Formula	Space group	Functional	ρ [g/cm³]	Energy relative to the most stable decomposition products [meV/atom]	Cohesive energy (E_coh) [eV per atom]
hexagonal K1 O2 Ta1	#194	r2SCAN+rVV10	8.44	126	6.07